Calculated properties

Task: estimate the r2SCAN+U result for monoclinic Au2CoF8 in P2_1/c.
Answer: pressure derivative of the band gap -29.6 meV/GPa, calculated dE_g/d ln V 0.76 eV, calculated aV (lowest direct gap) 0.66 eV, logarithmic volume derivative of the magnetic moment -0.02 and B 25.7 GPa

Q: What does r2SCAN meta-GGA give for monoclinic Na4Li5B3O9 in C2/c?
A: The pressure derivative of the band gap is 87.6 meV/GPa, the calculated dE_g/d ln V is -5.99 eV, the calculated aV (lowest direct gap) is -6.00 eV and the B is 68.4 GPa.

Task: estimate the r2SCAN meta-GGA result for monoclinic BaB2F8 in C2/m.
Answer: pressure derivative of the band gap 118 meV/GPa, calculated dE_g/d ln V -4.68 eV, calculated aV (lowest direct gap) -4.34 eV and B 39.5 GPa

Task: estimate the r2SCAN meta-GGA result for tetragonal In2Ir4BaGe4 in I-42m.
Answer: pressure derivative of the band gap 7.1 meV/GPa, calculated dE_g/d ln V -1.00 eV, calculated aV (lowest direct gap) -0.71 eV and B 140 GPa

Task: estimate the r2SCAN+U result for CsMoO(P2O7) in P21/c.
Answer: pressure derivative of the band gap 17.1 meV/GPa, calculated dE_g/d ln V -0.64 eV, calculated aV (lowest direct gap) -0.57 eV, logarithmic volume derivative of the magnetic moment 0.04 and B 37.1 GPa

Q: What does r2SCAN+rVV10 give for monoclinic Zn2Ba2P3 in C2/m?
A: The pressure derivative of the band gap is -16.5 meV/GPa, the calculated dE_g/d ln V is 0.88 eV, the calculated aV (lowest direct gap) is 0.69 eV and the B is 53.1 GPa.

Task: estimate the r2SCAN meta-GGA result for Gd2Si2O7 in P-1.
Answer: pressure derivative of the band gap 28.9 meV/GPa, calculated dE_g/d ln V -3.89 eV, calculated aV (lowest direct gap) -4.12 eV, logarithmic volume derivative of the magnetic moment 0.01 and B 135 GPa

Q: What does r2SCAN meta-GGA give for tetragonal MnK3H5 in I4/mcm?
A: The pressure derivative of the band gap is -23.9 meV/GPa, the calculated dE_g/d ln V is 0.39 eV, the calculated aV (lowest direct gap) is 1.01 eV, the logarithmic volume derivative of the magnetic moment is 0.07 and the B is 16.4 GPa.